Calculated properties

With r2SCAN meta-GGA, we obtain for Ba1 O24 P6 Zr4 [R-3] a mean on-site interatomic force constant (IFC) for Ba of 84 N/m, a mean on-site interatomic force constant (IFC) for Zr of 398 N/m, a mean on-site interatomic force constant (IFC) for P of 1015 N/m and a mean on-site interatomic force constant (IFC) for O of 348 N/m.
Calculations on Ag1 Ga1 S4 Sn1 [I-4] with r2SCAN+rVV10 yield a mean on-site interatomic force constant (IFC) for Ag of 51 N/m, a mean on-site interatomic force constant (IFC) for Ga of 181 N/m, a mean on-site interatomic force constant (IFC) for Sn of 229 N/m and a mean on-site interatomic force constant (IFC) for S of 141 N/m.
With r2SCAN+U, we obtain for Hf1 O6 V2 [C2/m] a mean on-site interatomic force constant (IFC) for Hf of 276 N/m, a mean on-site interatomic force constant (IFC) for V of 568 N/m and a mean on-site interatomic force constant (IFC) for O of 236 N/m.
With r2SCAN+rVV10, we obtain for BiIn2Se4I [Pnma] a mean on-site interatomic force constant (IFC) for Bi of 100 N/m, a mean on-site interatomic force constant (IFC) for In of 120 N/m, a mean on-site interatomic force constant (IFC) for Se of 99 N/m and a mean on-site interatomic force constant (IFC) for I of 57 N/m.
Calculations on O4 Si1 Sm2 Te1 [Pbcm] with r2SCAN meta-GGA yield a mean on-site interatomic force constant (IFC) for Sm of 164 N/m, a mean on-site interatomic force constant (IFC) for Si of 694 N/m, a mean on-site interatomic force constant (IFC) for O of 261 N/m and a mean on-site interatomic force constant (IFC) for Te of 104 N/m.
Calculations on B4 Mg1 O7 [Cmcm] with r2SCAN meta-GGA yield a mean on-site interatomic force constant (IFC) for Mg of 173 N/m, a mean on-site interatomic force constant (IFC) for B of 512 N/m and a mean on-site interatomic force constant (IFC) for O of 431 N/m.
With r2SCAN meta-GGA, we obtain for calcium ferrite-type CaAl2O4 [Pnma] a mean on-site interatomic force constant (IFC) for Ca of 206 N/m, a mean on-site interatomic force constant (IFC) for Al of 304 N/m and a mean on-site interatomic force constant (IFC) for O of 250 N/m.
Calculations on Cu1 Ho2 O14 S2 Te2 [P-1] with r2SCAN meta-GGA yield a mean on-site interatomic force constant (IFC) for Ho of 209 N/m, a mean on-site interatomic force constant (IFC) for Cu of 206 N/m, a mean on-site interatomic force constant (IFC) for Te of 463 N/m, a mean on-site interatomic force constant (IFC) for S of 1233 N/m and a mean on-site interatomic force constant (IFC) for O of 303 N/m.
Calculations on avogadrite (KBF4) [Pnma] with r2SCAN meta-GGA yield a mean on-site interatomic force constant (IFC) for K of 38 N/m, a mean on-site interatomic force constant (IFC) for B of 604 N/m and a mean on-site interatomic force constant (IFC) for F of 220 N/m.
Calculations on Mg1 Na4 Se6 Si2 [C2] with r2SCAN meta-GGA yield a mean on-site interatomic force constant (IFC) for Na of 29 N/m, a mean on-site interatomic force constant (IFC) for Mg of 53 N/m, a mean on-site interatomic force constant (IFC) for Si of 257 N/m and a mean on-site interatomic force constant (IFC) for Se of 106 N/m.
Calculations on Ca1 Co1 F6 Zn1 [P-31c] with r2SCAN+U yield a mean on-site interatomic force constant (IFC) for Ca of 140 N/m, a mean on-site interatomic force constant (IFC) for Zn of 184 N/m, a mean on-site interatomic force constant (IFC) for Co of 219 N/m and a mean on-site interatomic force constant (IFC) for F of 102 N/m.
With r2SCAN+rVV10, we obtain for Mg1 Se2 Zn1 [I-42d] a mean on-site interatomic force constant (IFC) for Mg of 102 N/m, a mean on-site interatomic force constant (IFC) for Zn of 98 N/m and a mean on-site interatomic force constant (IFC) for Se of 128 N/m.
With r2SCAN+U, we obtain for Ni1 O6 Si2 Sr1 [C2/c] a mean on-site interatomic force constant (IFC) for Sr of 140 N/m, a mean on-site interatomic force constant (IFC) for Ni of 186 N/m, a mean on-site interatomic force constant (IFC) for Si of 719 N/m and a mean on-site interatomic force constant (IFC) for O of 316 N/m.
Calculations on NbCuGa2 [P4/mmm] with r2SCAN meta-GGA yield a mean on-site interatomic force constant (IFC) for Nb of 221 N/m, a mean on-site interatomic force constant (IFC) for Cu of 72 N/m and a mean on-site interatomic force constant (IFC) for Ga of 128 N/m.
Calculations on Ba3Pb2Cl10 [R-3m] with r2SCAN+rVV10 yield a mean on-site interatomic force constant (IFC) for Ba of 74 N/m, a mean on-site interatomic force constant (IFC) for Pb of 44 N/m and a mean on-site interatomic force constant (IFC) for Cl of 46 N/m.
With r2SCAN meta-GGA, we obtain for Sc8 Te1 [P-62m] a mean on-site interatomic force constant (IFC) for Sc of 85 N/m and a mean on-site interatomic force constant (IFC) for Te of 109 N/m.